DFT results

[r²SCAN+U] Sr11LaFe6Mo6O36 (P1): highest magnetic moment on any atom = 3.95 Bohr magnetons, μ_0M = 0.36 T
[r2SCAN] HoCoC (P42/mmc, No. 131) (remark: 4f moments left out): highest magnetic moment on any atom = 1.32 Bohr magnetons, μ_0M = 0.00 T, absolute value of the spin polarization at E_F = 0.00 %, ferromagnetic stabilization energy relative to the lowest competing magnetic order = -63 meV per magnetic atom
[r2SCAN] TmMn6Ge6 (P6/mmm, No. 191) (remark: 4f moments left out): highest magnetic moment on any atom = 2.44 Bohr magnetons, μ_0M = 0.00 T, absolute value of the spin polarization at E_F = 0.00 %, ferromagnetic stabilization energy relative to the lowest competing magnetic order = -20 meV per magnetic atom
[r2SCAN] Sr3Rh2O7 (Pbcn, No. 60) (remark: the magnetic order is undecided): highest magnetic moment on any atom = 0.52 Bohr magnetons, μ_0M = 0.15 T, absolute value of the spin polarization at E_F = 100 %
[r2SCAN] Hf4Mn2In5 (P2/m): highest magnetic moment on any atom = 2.83 Bohr magnetons, μ_0M = 0.23 T, absolute value of the spin polarization at E_F = 16 %, ferromagnetic stabilization energy relative to the lowest competing magnetic order = 5 meV per magnetic atom
[r2SCAN] Ni2RhS4 (Imma, No. 74): highest magnetic moment on any atom = 0.41 Bohr magnetons, μ_0M = 0.03 T, absolute value of the spin polarization at E_F = 4 %
[r²SCAN+U] K2LiFeO3 (Cmme, No. 67): highest magnetic moment on any atom = 3.65 Bohr magnetons, μ_0M = 0.00 T, ferromagnetic stabilization energy relative to the lowest competing magnetic order = -184 meV per magnetic atom
[r2SCAN] Sr8RhPa3F44 (P1, No. 1) (remark: the magnetic order is undecided): highest magnetic moment on any atom = 0.90 Bohr magnetons, μ_0M = 0.03 T, ferromagnetic stabilization energy relative to the lowest competing magnetic order = 0.0 meV per magnetic atom